F4KO2Re (P-42_1m) by r2SCAN+rVV10 => density 4.01 g/cm³, energy above competing phases -7 meV/atom, cohesive energy 4.72 eV/atom
LiAuO2 (P42/mmc) by r2SCAN => density 8.39 g/cm³, energy above competing phases -88 meV/atom, cohesive energy 3.69 eV/atom
rubidium hexafluorotantalate (R-3) by r2SCAN => density 4.87 g/cm³, energy above competing phases -58 meV/atom, cohesive energy 5.27 eV/atom
Cs2AuSn2 (I-4) by r2SCAN => density 4.59 g/cm³, energy above competing phases 74 meV/atom, cohesive energy 2.61 eV/atom
Br6Mg2Th (P3m1) by r2SCAN+rVV10 => density 5.02 g/cm³, energy above competing phases 6 meV/atom, cohesive energy 3.77 eV/atom
Ga3Ni5Sn2 (Cmcm) by r2SCAN => density 8.72 g/cm³, energy above competing phases 19 meV/atom, cohesive energy 4.13 eV/atom, states at Fermi level 0.39 per eV per atom
O2Pb3S (I4/mmm) by r2SCAN => density 7.63 g/cm³, cohesive energy 3.79 eV/atom
Ba2NiO6Re (Fm-3m) by r2SCAN+U => density 7.81 g/cm³, energy above competing phases 29 meV/atom, states at Fermi level 0.49 per eV per atom
sodium chloride (R3m) by r2SCAN => density 1.42 g/cm³, energy above competing phases 96 meV/atom, cohesive energy 3.19 eV/atom; vs lab value: NaCl (halite, Fm-3m): density 2.16 g/cm³ (298 K); NaCl (rock-salt, Fm-3m): cohesive energy 3.25 eV per atom
L21 GaPd2Sc by PBE => density 8.33 g/cm³, energy above competing phases -43 meV/atom, cohesive energy 4.40 eV/atom, states at Fermi level 0.51 per eV per atom
Al2F5NaO (P4/mmm) by r2SCAN => density 3.23 g/cm³, energy above competing phases 94 meV/atom, cohesive energy 5.22 eV/atom
perovskite CaCrO3 by r2SCAN+U => density 4.44 g/cm³